{"compound": "Ba6Sr2RhPd", "space_group": "Fm-3m", "method": "r²SCAN", "mean Bader basin volume (Ba) [Å³]": 41.5, "mean Bader basin volume (Sr) [Å³]": 83.7, "mean Bader basin volume (Rh) [Å³]": 43.7, "mean Bader basin volume (Pd) [Å³]": 44.4}
{"compound": "AlAg3", "space_group": "I4/mmm, no. 139", "method": "r²SCAN", "mean Bader basin volume (Ag) [Å³]": 18.2, "mean Bader basin volume (Al) [Å³]": 11.9}
{"compound": "PtNi2", "space_group": "C2/m, no. 12", "method": "r²SCAN", "mean Bader basin volume (Ni) [Å³]": 10.5, "mean Bader basin volume (Pt) [Å³]": 16.1}
{"compound": "In7GeIrO8", "space_group": "F-43m, no. 216", "method": "r²SCAN", "mean Bader basin volume (In) [Å³]": 16.8, "mean Bader basin volume (Ge) [Å³]": 8.0, "mean Bader basin volume (Ir) [Å³]": 25.6, "mean Bader basin volume (O) [Å³]": 13.9}